Computed values

1. SiO2(101) (α-cristobalite, 4.9 single silanols/nm²), reaction Mg-O-H* + GaMe3 → Mg-O-GaMe2* + CH4 (next cycle's ligand exchange; following O-H* + MgCp2 → O-Mg(C5H5)* + CpH and then O-Mg(C5H5)* + H2O → O-Mg(OH)* + CpH; the grafted Mg is bonded to two O and one OH of the surface), 1.63 nm² cell: transition-state theory on rev-vdW-DF2//r2SCAN+rVV10 (remark: r2SCAN+rVV10 missed its lab check on barriers; a higher saddle may lie on the way; the starting surface has a lower form) log10 of the rate constant of crossing the barrier in s⁻¹ (from the adsorbed state, 400 °C) 4.6
2. amorphous Si3N4 with 4.3 × 10¹⁴ F/cm² and 4.3 × 10¹⁴ NH/cm², etch step ClF3(g) → ClF2 (on a further N) + F (on the site's own Si), with none of the surface's bonds parted (the first reaction of ClF3 near the Si-N back bond of (*N)SiF3; once the site has reacted with 2 HF), at a site with one Si that starts bonded to F at 1.57, F at 1.58, F at 1.58 and N at 1.67 Å, 1.16 nm² cell: transition-state theory on RPBE//r2SCAN+rVV10 (remark: r2SCAN+rVV10 missed its lab check on barriers; another bond may react more easily; its edge-sharing tetrahedra may be unusually reactive; one patch of a glass that a learned potential made; one site of one small amorphous model; the surface is metastable, as it has a lower form) log10 of the rate constant of crossing the barrier in s⁻¹ (from the adsorbed state, 25 °C) 10.0, log10 of the rate constant of crossing the barrier in s⁻¹ (from the adsorbed state, 250 °C) 10.9, log10 of the rate constant of crossing the barrier in s⁻¹ (from the adsorbed state, 600 °C) 11.4
3. otherwise clean GaP(110), reaction SiH3* → SiH2* + H* (decomposition of an adsorbed fragment; the group's H moves to a surface Ga atom that is two bonds from its site, and its Si atom bonds to a surface P atom that is three or more bonds from its site) at two bonded surface atoms (Ga-SiH3 and P-H), 1.25 nm² cell: transition-state theory on rev-vdW-DF2//r2SCAN+rVV10 (remark: r2SCAN+rVV10 missed its lab check on barriers) log10 of the rate constant of crossing the barrier in s⁻¹ (400 °C) 6.0, log10 of the rate constant of crossing the barrier in s⁻¹ (550 °C) 7.0, log10 of the rate constant of crossing the barrier in s⁻¹ (700 °C) 7.6
4. otherwise Cl-covered Si(001)-2×1, reaction Si3H8(g) → Si3H7* + H* (dissociative adsorption) at the two atoms of one dimer (bare Si and bare Si), 2.36 nm² cell: transition-state theory on rev-vdW-DF2//r2SCAN+rVV10 (remark: r2SCAN+rVV10 missed its lab check on barriers) log10 of the rate constant of crossing the barrier in s⁻¹ (from the adsorbed state, 800 °C) 10.9, log10 of the rate constant of crossing the barrier in s⁻¹ (from the adsorbed state, 1000 °C) 11.2
5. LaF3(0001), ligand transfer F* + Ga(NMe2)3 → NMe2* + GaF(NMe2)2, which hands NMe2 to a top La atom (originally bonded to 9 F), 1.33 nm² cell: transition-state theory on r2SCAN+rVV10 (remark: this method missed its lab check on barriers; a higher saddle may lie on the way; a lower path may exist; the products lie above the transition state) log10 of the rate constant of crossing the barrier in s⁻¹ (from the adsorbed state, 150 °C) -5.9, log10 of the rate constant of crossing the barrier in s⁻¹ (from the adsorbed state, 250 °C) -2.3, log10 of the rate constant of crossing the barrier in s⁻¹ (from the adsorbed state, 350 °C) 0.2
6. hydroxylated α-Al2O3(0001) (15.3 bridging OH nm⁻²), reaction O-H* + O-Al(OH)2* → (O)2Al(OH)* + H2O (condensation; following O-H* + AlMe3 → O-AlMe2* + CH4 and then O-AlMe2* + H2O → O-AlMe(OH)* + CH4 and then O-AlMe(OH)* + H2O → O-Al(OH)2* + CH4; the grafted Al is bonded to one O and one OH of the surface), 1.37 nm² cell: transition-state theory on r2SCAN+rVV10 (remark: not checked against measurements; the products lie above the transition state) log10 of the rate constant of crossing the barrier in s⁻¹ (100 °C) 3.7, log10 of the rate constant of crossing the barrier in s⁻¹ (200 °C) 5.6, log10 of the rate constant of crossing the barrier in s⁻¹ (300 °C) 6.8, log10 of the rate constant of crossing the barrier in s⁻¹ (400 °C) 7.6
7. Ge(001)-(2×1):H surface, apart from the reacting sites, reaction Si2H5* + H* → SiH2* + SiH4(g) (elimination from an adsorbed fragment; the group's SiH3 leaves with the other site's H, and its Si atom bonds to that site) at neighbouring atoms of two dimers in one row (Ge-Si2H5 and Ge-H), 2.56 nm² cell: transition-state theory on r2SCAN+rVV10 (remark: not checked against measurements; a lower path may exist) log10 of the rate constant of crossing the barrier in s⁻¹ (300 °C) -7.9, log10 of the rate constant of crossing the barrier in s⁻¹ (400 °C) -4.6, log10 of the rate constant of crossing the barrier in s⁻¹ (500 °C) -2.2